First-principles data

## InGa2N2Sb (Imm2), -1% biaxial strain in the (001) plane
PBEsol results
longest Ga–X distance (X = first-shell neighbor): 1.920 Å
ε⊥ (normal to the (001) plane): 0.780 %

## ordered PbS0.25Se0.75 (Pmmm)
r2SCAN results
remark: doubtful
CBM effective mass: 0.16 m_0